{"compound": "HfO2/nitrided SiO2 on Si(001)", "system": "O atom (bonded to 2 Si at 1.64 to 1.65 Å with an angle of 142°; 2.0 Å from the defect's centre; at the Si/SiO2 interface at the channel's upper face) at a Si dangling bond (backed by two Si and one O) with added F (charge 0; 0.2 Å into the amorphous SiO2 from the Si/SiO2 interface at the channel's upper face) in a stack", "method": "PBEsol ΔSCF on HSE06 geometries", "remark": "atoms' shifts narrowly missed their lab check; one small model of the interface", "ΔEB(O 1s) relative to the average inside the defect-free amorphous SiO2 on the upper channel surface [eV]": -0.66, "initial-state contribution to the O 1s core-level shift, referenced to the mean line in the defect-free amorphous SiO2 on the channel's upper face [eV]": 0.22, "final-state part of the O 1s CLS referenced to the defect-free amorphous SiO2 mean line on the channel's upper face [eV]": -0.88}